Compound & Symmetry & Case & Method & Remark & Substitutional energy [eV] \\
\hline
monoclinic Cd5 S4 Se1 & Cm, No. 8 & substitutional manganese on the cadmium site (site 3 of 5), sublattice concentration 1/15 & DFT (r2SCAN) & doubtful: it includes the strain energy of another functional's geometry & -0.50 \\
C15 HfNi2 & Fd-3m, No. 227 & substitutional cobalt on the nickel site, sublattice concentration 1/16 & DFT (PBE) & - & 0.16 \\
orthorhombic Ca2 Cu6 P5 & Fmmm, No. 69 & substitutional hafnium on the calcium site, sublattice concentration 1/4 & DFT (PBEsol) & doubtful: it relaxed to a cell whose proportions differ from the given one's by over 8% & 2.03 \\
cubic Be4 Ni1 Si1 & F-43m, No. 216 & substitutional germanium on the beryllium site, sublattice concentration 1/16 & DFT (PBEsol) & doubtful & 2.38 \\
cubic Ca1 S1 & F-43m, No. 216 & substitutional arsenic on the sulfur site, sublattice concentration 1/16 & DFT (PBE) & - & 3.50 \\
monoclinic Mg2 S3 Te3 Zn4 & Cm, No. 8 & substitutional gallium on the zinc site (next to 1 S and 3 Te), sublattice concentration 1/12 & DFT (r2SCAN) & - & 1.54 \\
Bi1 Sb3 Te6 & - & substitutional iodine on the tellurium site (site 3 of 6) in a sheet, sublattice concentration 1/18 & PBE+D3(BJ) & doubtful: it includes the strain energy of another functional's geometry & -0.35 \\
cubic C4 V1 Zr3 & Pm-3m, No. 221 & substitutional tantalum on the vanadium site, sublattice concentration 1/4 & PET-MAD-S 1.6 (machine-learned potential) & - & -1.45 \\
Mn3Ni3AsP2 & P-6 & Cu substituting for Ni, 1 in 9 & MACE-MPA-0 (machine-learned potential) & not the ground state & 1.04 \\
WMoS2Te2 & Cm & Sb substituting for Mo, 1 in 6 & rVV10 & - & 4.16 \\
Sc4GeTe7 & P-3m1 & Sb substituting for Te (site 4 of 4), 1 in 21 & rev-vdW-DF2 & - & 1.07 \\
cubic Ca1 Mg3 & Fm-3m, No. 225 & substitutional gold on the magnesium site (next to 8 Mg), sublattice concentration 1/24 & DFT (PBE) & doubtful: it includes the strain energy of another functional's geometry & -0.57 \\
orthorhombic As1 B3 P2 & Imm2, No. 44 & substitutional sulfur on the arsenic site, sublattice concentration 1/5 & DFT (PBEsol) & doubtful & 0.77 \\
monoclinic Hf1 Si8 Ti3 & C2, No. 5 & substitutional gallium on the silicon site (next to 2 Si and 4 Ti), sublattice concentration 1/24 & PET-OMAD-S (machine-learned potential) & - & 0.16 \\
B1 HfN & - & substitutional tin on the hafnium site, sublattice concentration 1/27 & DFT (r2SCAN) & doubtful & 6.57 \\
trigonal Mo4 S1 Se3 Te4 & P3m1, No. 156 & substitutional bromine on the tellurium site (site 4 of 4), sublattice concentration 1/12 & DFT (r2SCAN) & doubtful: it includes the strain energy of another functional's geometry & 0.60 \\